DFT results

r2SCAN ΔSCF on r2SCAN+rVV10 geometries run on (2×2) adatom and rest-atom reconstruction of bare Si(111), surface Si atom (bonded to 3 Si, and to O of the adsorbate; 0.2 Å above the adsorbate-free surface's top heavy atom) beside reacted acetic acid (inserted into a surface Si-Si bond), surface concentration Γ = 0.65 nm⁻² (remark: the real surface's full reconstruction is left out; other products may be lower) finished: E_B(Si 2p3/2) (adsorbate-free surface E_vac = 0, calibrated to one experimental line) = 105.24 eV, ΔE_B(Si 2p3/2) relative to the substrate line = 1.16 eV, initial-state component of the Si 2p3/2 binding energy shift with respect to the substrate line = 1.07 eV, ΔBE_final(Si 2p3/2) vs. substrate peak = 0.09 eV